We ran RPBE on Mg3F2Br4 (I4/mmm) (biaxial ε_∥ = +2.4%, (001) plane) and found that its mean electron effective mass is 0.38 electron masses.

We ran LDA on MoAsF (R3m) (+2.25% [1-100] uniaxial strain, lateral dimensions fixed) (remark: doubtful) and found that its mean electron effective mass is 0.99 electron masses.

We ran GLLB-SC on SiMoN2F4 (Amm2) (remark: doubtful) and found that its mean electron effective mass is 2.49 electron masses.

When SnSiO4 (F-43m) is calculated with GGA-PBEsol, the mean electron effective mass is 0.48 electron masses.

When Sr2HgGa2O6 (R-3m) (keeping the Ba2HgGa2O6 lattice) is calculated with GGA-PBEsol, the mean electron effective mass is 0.20 electron masses.

We ran r²SCAN on YAlN2 (P4/mmm) and found that its mean electron effective mass is 0.13 electron masses.

When Al4PAs3 (Pmm2) is calculated with r2SCAN+D3(BJ), the mean electron effective mass is 0.30 electron masses.

As measured, In2O3 (Ia-3) has an electron mass of 0.3 m_e (crystalline). When In2O3 (Pbcn) is calculated with BLYP, the mean electron effective mass is 0.12 electron masses.

When CsNaF2 (R-3m) is calculated with revPBE, the mean electron effective mass is 0.47 electron masses.

When a sheet of PtS2 is calculated with GGA-PBEsol, the mean electron effective mass is 0.38 electron masses.

When ScInGa2O6 (R3) (+0.75% biaxial strain in the (0001) plane) is calculated with GGA-PBE, the mean electron effective mass is 0.28 electron masses.

We ran GGA-PBE on silver antimony disulfide (R-3) (remark: doubtful: the gap is so narrow that the bands may be inverted) and found that its mean electron effective mass is 0.43 electron masses.

We ran GGA-PBEsol on potassium tetrafluoropalladate(II) (P4/mmm) (remark: doubtful) and found that its mean electron effective mass is 2.68 electron masses.

We ran PBE+D3(BJ) on InGa3Se3S (P3m1) (+2.25% (0001) biaxial strain, out-of-plane dimension fixed) and found that its mean electron effective mass is 0.11 electron masses.

When CdZnS2 (Cm) (shear strain of +5.4% between the [100] and [010] directions) is calculated with GGA-PBE, the mean electron effective mass is 0.15 electron masses.

We ran GGA-PBE on CrFe3O6 (R3) (remark: doubtful) and found that its mean electron effective mass is 3.08 electron masses.

We ran GGA-PBEsol on SnSi7C8 (Pm) (shear strain of +2.25% between the [010] and [001] directions) and found that its mean electron effective mass is 0.35 electron masses.

We ran GGA-PBE on SrAl2ZrO6 (P4/mmm) (at 4 gigapascals) and found that its mean electron effective mass is 0.62 electron masses.

We ran GGA-PBEsol on manganese(II) chromite (F-43m) and found that its mean electron effective mass is 1.19 electron masses.

When monoclinic caustic soda (+2.25% (010) biaxial strain, out-of-plane dimension fixed) is calculated with r²SCAN, the mean electron effective mass is 0.49 electron masses.

We ran GGA-PBEsol on NaAuC2N2 (R-3) (biaxial ε_∥ = -0.5%, (0001) plane) and found that its mean electron effective mass is 0.19 electron masses.

When CdZnGe2O6 (R3) is calculated with GGA-PBE, the mean electron effective mass is 0.18 electron masses.

We ran GGA-PBE on SnSi3O8 (C2) and found that its mean electron effective mass is 0.80 electron masses.

We ran TPSS on RbKNb2O6 (P4/mmm) and found that its mean electron effective mass is 0.39 electron masses.

When zinc metasilicate (C2/m) is calculated with LDA, the mean electron effective mass is 0.38 electron masses.

We ran LDA on K2Sn2AsSb (P3m1) ([1-100] axis strained uniaxially by +1%) (remark: doubtful: the gap is so narrow that the bands may be inverted) and found that its mean electron effective mass is 0.23 electron masses.

When SnGe5Se2Te4 (Cm) is calculated with GGA-PBE (remark: doubtful), the mean electron effective mass is 0.29 electron masses.

We ran GGA-PBEsol on ScZnInO4 (R3m) and found that its mean electron effective mass is 0.26 electron masses.

When rhombohedral germanium(II) telluride (+1.5% (0001) biaxial strain, out-of-plane dimension fixed) is calculated with revPBE, the mean electron effective mass is 0.28 electron masses.

When LaLuY2O6 (Pm) (-3% uniaxial strain along [010], other dimensions held) is calculated with WC (remark: doubtful), the mean electron effective mass is 0.93 electron masses.

When Sn3GeO4 (Cm) (at 8 gigapascals) is calculated with GLLB-SC, the mean electron effective mass is 0.27 electron masses.

We ran GGA-PBEsol on RbLiGe2 (Imm2) and found that its mean electron effective mass is 0.59 electron masses.